First-principles data

Calculations on Ag₃At₂Cl (Imm2, #44) with r2SCAN shifted to the HSE06 gap with spin–orbit coupling yield a refractive index at long wavelengths of 2.57, an electronic permittivity of 6.61, a refractive index at 589 nm of 2.76, a birefringence at long wavelengths of 0.123, a birefringence at 589 nm of 0.259 and an onset of direct absorption at 1 per μm of 1.36 eV. With r2SCAN+rVV10, we obtain for PbV₂O₆ (lead metavanadate) (C2/m, #12) an elastic constant (C44) of 22.9 GPa, an elastic constant (C55) of 27.8 GPa, an elastic constant (C66) of 68.7 GPa, an elastic constant (C15) of -7.1 GPa, an elastic constant (C25) of -19.9 GPa and an elastic constant (C35) of -27.2 GPa. Calculations on C₁₂H₈N₂O₄Se (C2/c, #15) with r2SCAN+rVV10 yield a field gradient Vzz (N) of -2.42 ×10²¹ V/m², a field gradient's asymmetry (N) of 0.23, a quadrupole coupling size (N) of 1.20 MHz, a highest NQR line (N) of 0.967 MHz, a field gradient Vzz (Se) of -52.2 ×10²¹ V/m² and a field gradient's asymmetry (Se) of 0.65. With DFT-r2SCAN, we obtain for Sr₄CdF₁₀ (I4/m, #87) a formation energy of -3.9 eV per atom. Calculations on Cs2CrUO6(IO3)2 (P21/c) with DFT-r2SCAN yield a mean Bader charge (Cs) of 0.92 e, a mean Bader charge (Cr) of 2.19 e, a mean Bader charge (U) of 3.09 e, a mean Bader charge (I) of 2.68 e and a mean Bader charge (O) of -1.04 e. Calculations on Zr₅Sn₄ (P6₃/mcm, #193) with DFT-r2SCAN yield an elastic constant (C11) of 207 GPa, an elastic constant (C12) of 72.6 GPa, an elastic constant (C13) of 56.8 GPa, an elastic constant (C33) of 212 GPa and an elastic constant (C44) of 64.6 GPa. With DFT-r2SCAN, we obtain for Mg₂CuGa (P2₁/m, #11) a volume of 17 Å³ per atom. With DFT-r2SCAN, we obtain for Hf₃Mn₇Fe₂ (R-3m, #166) a mean Bader charge (Hf) of 1.33 e, a mean Bader charge (Mn) of -0.38 e and a mean Bader charge (Fe) of -0.65 e. With DFT-r2SCAN, we obtain for Nb₂ZnAl₃ (P6₃/mmc, #194) a mean Bader charge (Nb) of 0.41 e and a mean Bader charge (Zn) of -1.52 e. With DFT-r2SCAN, we obtain for AgCuAs₂O₆ (C2/c, #15) a nearest neighbours (As–O) of 1.65 Å, a nearest neighbours (Cu–O) of 1.90 Å and a nearest neighbours (Ag–O) of 2.36 Å. Calculations on Hf₁₀RuSb₅ (I422, #97) with DFT-r2SCAN yield a field gradient Vzz (Ru) of 7.22 ×10²¹ V/m², a field gradient's asymmetry (Ru) of 0.00, a quadrupole coupling size (Ru) of 80.3 MHz and a highest NQR line (Ru) of 24.1 MHz. With DFT-r2SCAN, we obtain for HfIrSn (P-62m, #189) a volume of 19 Å³ per atom.